Calculated properties

MoSi2 in I4/mmm, isolated [001] nanowire with a diameter of 0.44 nm, made, 9 atoms per repeat, as Mo3Si6, 300 K, current along the wire / PBEsol on rescaled r²SCAN geometries (remark: not checked against measurements; partly reconstructed from the ideal cut) / conductance in the ballistic limit: 1.73 G₀ / ballistic electrical conductance divided by cross-section area: 0.877 ×10¹⁵ S/m² / ratio of ballistic conductance per cross-sectional area to that of the bulk: 6.24 / conductivity relative to bulk at the same constant relaxation time: 4.43 / majority-spin fraction of the ballistic conductance: 35 %
RuAl in Pm-3m, free-standing 1.52 nm diameter [110] nanowire, 58 atoms per repeat, as Al29Ru29, 300 K, current along the wire / RPBE on rescaled r²SCAN geometries (remark: not checked against measurements; functionals differ widely on its moments; the k-mesh may miscount a channel) / conductance in the ballistic limit: 11.9 G₀ / ballistic electrical conductance divided by cross-section area: 0.492 ×10¹⁵ S/m² / ratio of ballistic conductance per cross-sectional area to that of the bulk: 0.371 / conductivity relative to bulk at the same constant relaxation time: 0.160 / majority-spin fraction of the ballistic conductance: 49 %
Al3Ti in I4/mmm, isolated [001] nanowire with a diameter of 0.61 nm, made, D022 structure, 16 atoms per repeat, as Al12Ti4, 300 K, current along the wire / r²SCAN (remark: not checked against measurements; partly reconstructed from the ideal cut; magnetic here, unlike the bulk, perhaps spuriously) / conductance in the ballistic limit: 1.00 G₀ / ballistic electrical conductance divided by cross-section area: 0.266 ×10¹⁵ S/m² / ratio of ballistic conductance per cross-sectional area to that of the bulk: 0.532 / conductivity relative to bulk at the same constant relaxation time: 0.466 / majority-spin fraction of the ballistic conductance: 50 %
RhSi in P213, isolated [110] nanowire with a diameter of 0.86 nm, made, 30 atoms per repeat, as Rh15Si15, 300 K, current along the wire / RPBE on rescaled r²SCAN geometries (remark: not checked against measurements; functionals differ widely on its moments; the k-mesh may miscount a channel) / ballistic conductance Gb with EF shifted by -0.2 eV: 1.62 G₀ / ballistic conductance Gb with EF shifted by -0.1 eV: 0.945 G₀ / ballistic conductance Gb with EF shifted by +0.1 eV: 0.783 G₀ / ballistic conductance Gb with EF shifted by +0.2 eV: 1.49 G₀
NbP in I41md, free-standing 0.78 nm diameter [110] nanowire, 14 atoms per repeat, as Nb7P7, 300 K, current along the wire / PBEsol on rescaled r²SCAN geometries (remark: not checked against measurements) / ballistic conductance Gb with EF shifted by -0.2 eV: 5.15 G₀ / ballistic conductance Gb with EF shifted by -0.1 eV: 4.55 G₀ / ballistic conductance Gb with EF shifted by +0.1 eV: 3.96 G₀ / ballistic conductance Gb with EF shifted by +0.2 eV: 3.07 G₀
WSi2 in I4/mmm, free-standing 0.57 nm diameter [100] nanowire, 6 atoms per repeat, as W2Si4, 300 K, current along the wire / r²SCAN (remark: not checked against measurements; partly reconstructed from the ideal cut) / ballistic conductance Gb with EF shifted by -0.2 eV: 3.02 G₀ / ballistic conductance Gb with EF shifted by -0.1 eV: 2.43 G₀ / ballistic conductance Gb with EF shifted by +0.1 eV: 1.24 G₀ / ballistic conductance Gb with EF shifted by +0.2 eV: 3.25 G₀
Cu in Fm-3m, isolated [100] nanowire with a diameter of 0.75 nm, made, 14 atoms per repeat, 300 K, current along the wire / RPBE on rescaled r²SCAN geometries (remark: not checked against measurements) / conductance in the ballistic limit: 6.89 G₀ / ballistic electrical conductance divided by cross-section area: 1.13 ×10¹⁵ S/m² / ratio of ballistic conductance per cross-sectional area to that of the bulk: 1.08 / conductivity relative to bulk at the same constant relaxation time: 0.868
W in Im-3m, isolated [111] nanowire with a diameter of 1.19 nm, made, 19 atoms per repeat, 300 K, current along the wire / PBEsol + non-self-consistent spin-orbit coupling on rescaled r²SCAN geometries (remark: not checked against measurements) / conductance in the ballistic limit: 15.5 G₀ / ballistic electrical conductance divided by cross-section area: 1.10 ×10¹⁵ S/m² / ratio of ballistic conductance per cross-sectional area to that of the bulk: 1.27 / conductivity relative to bulk at the same constant relaxation time: 0.804
NbSi2 in P6222, free-standing 0.48 nm diameter [2-1-10] nanowire, 6 atoms per repeat, as Nb2Si4, 300 K, current along the wire / r²SCAN (remark: not checked against measurements; partly reconstructed from the ideal cut; gapped, so only thermal carriers conduct and the value is very unsure) / conductance in the ballistic limit: 0.0384 G₀ / ballistic electrical conductance divided by cross-section area: 0.0163 ×10¹⁵ S/m² / ratio of ballistic conductance per cross-sectional area to that of the bulk: 0.0455 / conductivity relative to bulk at the same constant relaxation time: 0.0332
IrAl in Pm-3m, isolated [111] nanowire with a diameter of 0.57 nm, made, 10 atoms per repeat, as Al5Ir5, 300 K, current along the wire / PBEsol + non-self-consistent spin-orbit coupling on rescaled r²SCAN geometries (remark: not checked against measurements; very sensitive to the Fermi level) / ballistic conductance Gb with EF shifted by -0.2 eV: 1.84 G₀ / ballistic conductance Gb with EF shifted by -0.1 eV: 1.74 G₀ / ballistic conductance Gb with EF shifted by +0.1 eV: 2.58 G₀ / ballistic conductance Gb with EF shifted by +0.2 eV: 2.75 G₀
PtAl in P213, isolated [100] nanowire with a diameter of 0.87 nm, made, 20 atoms per repeat, as Al10Pt10, 300 K, current along the wire / RPBE on rescaled r²SCAN geometries (remark: not checked against measurements; very sensitive to the Fermi level) / ballistic conductance Gb with EF shifted by -0.2 eV: 2.75 G₀ / ballistic conductance Gb with EF shifted by -0.1 eV: 3.40 G₀ / ballistic conductance Gb with EF shifted by +0.1 eV: 2.93 G₀ / ballistic conductance Gb with EF shifted by +0.2 eV: 2.63 G₀
TiAl in P4/mmm, isolated [001] nanowire with a diameter of 0.95 nm, made, indices of the four-atom cell, 18 atoms per repeat, as Al9Ti9, 300 K, current along the wire / RPBE on rescaled r²SCAN geometries (remark: not checked against measurements; another spin state competes) / ballistic conductance Gb with EF shifted by -0.2 eV: 4.27 G₀ / ballistic conductance Gb with EF shifted by -0.1 eV: 3.56 G₀ / ballistic conductance Gb with EF shifted by +0.1 eV: 3.37 G₀ / ballistic conductance Gb with EF shifted by +0.2 eV: 2.97 G₀
PtSi in Pnma, isolated [010] nanowire with a diameter of 0.46 nm, made, 4 atoms per repeat, as Pt2Si2, 300 K, current along the wire / PBEsol on rescaled r²SCAN geometries (remark: not checked against measurements; the relaxation wasn't fully converged; functionals differ widely on its moments; its moments gain little, and may vanish with more k-points; another spin state competes) / ballistic conductance Gb with EF shifted by -0.2 eV: 3.10 G₀ / ballistic conductance Gb with EF shifted by -0.1 eV: 3.89 G₀ / ballistic conductance Gb with EF shifted by +0.1 eV: 4.94 G₀ / ballistic conductance Gb with EF shifted by +0.2 eV: 4.04 G₀
NbAs in I41md, isolated [110] nanowire with a diameter of 0.96 nm, made, 20 atoms per repeat, as Nb10As10, 300 K, current along the wire / PBEsol + non-self-consistent spin-orbit coupling on rescaled r²SCAN geometries (remark: not checked against measurements; partly reconstructed from the ideal cut) / conductance in the ballistic limit: 3.63 G₀ / ballistic electrical conductance divided by cross-section area: 0.396 ×10¹⁵ S/m² / ratio of ballistic conductance per cross-sectional area to that of the bulk: 7.56 / conductivity relative to bulk at the same constant relaxation time: 5.68
WC in P-6m2, isolated [0001] nanowire with a diameter of 0.87 nm, made, 16 atoms per repeat, as W8C8, 300 K, current along the wire / RPBE on rescaled r²SCAN geometries (remark: not checked against measurements) / ballistic conductance Gb with EF shifted by -0.2 eV: 7.85 G₀ / ballistic conductance Gb with EF shifted by -0.1 eV: 6.49 G₀ / ballistic conductance Gb with EF shifted by +0.1 eV: 8.68 G₀ / ballistic conductance Gb with EF shifted by +0.2 eV: 7.06 G₀
Nb in Im-3m, free-standing 0.63 nm diameter [110] nanowire, 8 atoms per repeat, 300 K, current along the wire / PBEsol + non-self-consistent spin-orbit coupling on rescaled r²SCAN geometries (remark: not checked against measurements; very sensitive to the Fermi level) / conductance in the ballistic limit: 2.95 G₀ / ballistic electrical conductance divided by cross-section area: 0.750 ×10¹⁵ S/m² / ratio of ballistic conductance per cross-sectional area to that of the bulk: 0.392 / conductivity relative to bulk at the same constant relaxation time: 0.237
TaN in P-6m2, free-standing 0.44 nm diameter [0001] nanowire, 4 atoms per repeat, as Ta2N2, 300 K, current along the wire / RPBE on rescaled r²SCAN geometries (remark: not checked against measurements) / ballistic conductance Gb with EF shifted by -0.2 eV: 1.70 G₀ / ballistic conductance Gb with EF shifted by -0.1 eV: 1.70 G₀ / ballistic conductance Gb with EF shifted by +0.1 eV: 1.87 G₀ / ballistic conductance Gb with EF shifted by +0.2 eV: 1.69 G₀
Pd2Si in P-62m, free-standing 0.56 nm diameter [0001] nanowire, 6 atoms per repeat, as Pd4Si2, 300 K, current along the wire / PBEsol + non-self-consistent spin-orbit coupling on rescaled r²SCAN geometries (remark: not checked against measurements; partly reconstructed from the ideal cut) / conductance in the ballistic limit: 4.51 G₀ / ballistic electrical conductance divided by cross-section area: 1.46 ×10¹⁵ S/m² / ratio of ballistic conductance per cross-sectional area to that of the bulk: 3.08 / conductivity relative to bulk at the same constant relaxation time: 4.28
Ag in Fm-3m, isolated [110] nanowire with a diameter of 0.78 nm, made, 8 atoms per repeat, 300 K, current along the wire / r²SCAN (remark: not checked against measurements) / ballistic conductance Gb with EF shifted by -0.2 eV: 5.98 G₀ / ballistic conductance Gb with EF shifted by -0.1 eV: 6.00 G₀ / ballistic conductance Gb with EF shifted by +0.1 eV: 5.73 G₀ / ballistic conductance Gb with EF shifted by +0.2 eV: 5.11 G₀
NiSi in Pnma, isolated [100] nanowire with a diameter of 1.09 nm, made, 40 atoms per repeat, as Ni20Si20, 300 K, current along the wire / RPBE on rescaled r²SCAN geometries (remark: not checked against measurements; partly reconstructed from the ideal cut) / ballistic conductance Gb with EF shifted by -0.2 eV: 3.22 G₀ / ballistic conductance Gb with EF shifted by -0.1 eV: 3.84 G₀ / ballistic conductance Gb with EF shifted by +0.1 eV: 4.13 G₀ / ballistic conductance Gb with EF shifted by +0.2 eV: 3.78 G₀
NiSi2 in Fm-3m, isolated [110] nanowire with a diameter of 0.47 nm, made, 5 atoms per repeat, as Ni2Si3, 300 K, current along the wire / PBEsol on rescaled r²SCAN geometries (remark: not checked against measurements; its moments gain little, and may vanish with more k-points) / ballistic conductance Gb with EF shifted by -0.2 eV: 3.32 G₀ / ballistic conductance Gb with EF shifted by -0.1 eV: 3.69 G₀ / ballistic conductance Gb with EF shifted by +0.1 eV: 1.73 G₀ / ballistic conductance Gb with EF shifted by +0.2 eV: 1.05 G₀
Co in Fm-3m, isolated [100] nanowire with a diameter of 0.48 nm, made, 6 atoms per repeat, 300 K, current along the wire / PBEsol (remark: not checked against measurements) / ballistic conductance Gb with EF shifted by -0.2 eV: 3.44 G₀ / ballistic conductance Gb with EF shifted by -0.1 eV: 3.12 G₀ / ballistic conductance Gb with EF shifted by +0.1 eV: 3.16 G₀ / ballistic conductance Gb with EF shifted by +0.2 eV: 4.09 G₀
Ru in P63/mmc, isolated [10-10] nanowire with a diameter of 1.15 nm, made, 36 atoms per repeat, 300 K, current along the wire / RPBE on rescaled r²SCAN geometries (remark: not checked against measurements; functionals differ widely on its moments) / conductance in the ballistic limit: 7.05 G₀ / ballistic electrical conductance divided by cross-section area: 0.515 ×10¹⁵ S/m² / ratio of ballistic conductance per cross-sectional area to that of the bulk: 0.373 / conductivity relative to bulk at the same constant relaxation time: 0.107 / majority-spin fraction of the ballistic conductance: 45 %
CoAl in Pm-3m, isolated [110] nanowire with a diameter of 0.85 nm, made, 20 atoms per repeat, as Al10Co10, 300 K, current along the wire / RPBE on rescaled PBEsol geometries (remark: not checked against measurements) / conductance in the ballistic limit: 4.30 G₀ / ballistic electrical conductance divided by cross-section area: 0.572 ×10¹⁵ S/m² / ratio of ballistic conductance per cross-sectional area to that of the bulk: 1.37 / conductivity relative to bulk at the same constant relaxation time: 0.619 / majority-spin fraction of the ballistic conductance: 58 %